Compound & System & Theory & Remark & Result \\
\hline
amorphous Si$_{3}$N$_{4}$ with 4.3 NH$_{2}$ and 4.3 NH per 100 Å² of surface & bis(acetylacetonato)dicarbonylruthenium adsorbed, supercell area of 2.33 nm² & r²SCAN+rVV10 & one patch of a glass that a learned potential made; the slab has a lower form & change in the cell's dipole moment on adsorption (positive if its positive end points outward) 0.12 e Å; vibrational zero-point term in the adsorption energy 0.03 eV; harmonic-limit adsorption entropy at 250 °C, 1 bar -224 J/(mol K) \\
bare rhodium(111) & MoO2Cl2 adsorbed, supercell area of 0.99 nm² & r²SCAN+rVV10 & r2SCAN+rVV10's magnetism here may be an artefact & change in the cell's dipole moment on adsorption (positive if its positive end points outward) -0.33 e Å; ΔΦ 0.58 eV; vibrational zero-point term in the adsorption energy 0.00 eV; harmonic-limit adsorption entropy at 250 °C, 1 bar -177 J/(mol K) \\
hydroxylated monoclinic ZrO2(-111), with 4.5 bridging OH per nm², carrying the product of Ru(chd)(CO)3 → Ru(chd)(CO)2* + CO & H2 adsorbed, supercell area of 1.33 nm² & r²SCAN+rVV10 & - & change in the cell's dipole moment on adsorption (positive if its positive end points outward) 0.02 e Å; vibrational zero-point term in the adsorption energy 0.07 eV; harmonic-limit adsorption entropy at 250 °C, 1 bar -80 J/(mol K) \\
bare tantalum(110) & MoF6 adsorbed, supercell area of 1.23 nm² & r²SCAN+rVV10 & the adsorbed molecule has a nearly broken bond & change in the cell's dipole moment on adsorption (positive if its positive end points outward) -0.39 e Å; ΔΦ 0.58 eV; vibrational zero-point term in the adsorption energy -0.04 eV; harmonic-limit adsorption entropy at 250 °C, 1 bar -144 J/(mol K) \\
chlorinated monoclinic HfO2(-111), with 2.3 terminal Cl and 6.9 bridging Cl per nm² & tricarbonyl(2,3-dimethylbutadiene)ruthenium adsorbed, 1.31 nm² cell & r²SCAN+rVV10 & includes the strain of a crowded layer & change in the cell's dipole moment on adsorption (positive if its positive end points outward) 0.05 e Å; vibrational zero-point term in the adsorption energy 0.02 eV; harmonic-limit adsorption entropy at 250 °C, 1 bar -195 J/(mol K) \\
bare TiC(100) & (cyclopentadienyl)tris(dimethylamido)hafnium adsorbed, 1.21 nm² cell & r²SCAN+rVV10 & - & change in the cell's dipole moment on adsorption (positive if its positive end points outward) 0.57 e Å; ΔΦ -0.84 eV; vibrational zero-point term in the adsorption energy 0.15 eV; harmonic-limit adsorption entropy at 250 °C, 1 bar -291 J/(mol K) \\
hydroxylated SiO$_{2}$(101) in the α-cristobalite phase with 4.9 single (Q³) silanol sites per nm² & bis(ethylbenzene)molybdenum adsorbed, supercell area of 1.63 nm² & r²SCAN+rVV10 & - & change in the cell's dipole moment on adsorption (positive if its positive end points outward) 0.43 e Å; vibrational zero-point term in the adsorption energy 0.05 eV; harmonic-limit adsorption entropy at 250 °C, 1 bar -192 J/(mol K) \\
amorphous WO3 with 4.1 OH per nm² (a model of tungsten's native oxide), carrying the product of O-H* + RuCpEt(CO)2 → O-Ru(C5H5)(CO)2* + C2H6 & H2 adsorbed, supercell area of 1.46 nm² & r²SCAN+rVV10 & one patch of a glass that a learned potential made; the precursor's own reaction is doubtful & change in the cell's dipole moment on adsorption (positive if its positive end points outward) 0.00 e Å; vibrational zero-point term in the adsorption energy 0.07 eV; harmonic-limit adsorption entropy at 250 °C, 1 bar -85 J/(mol K) \\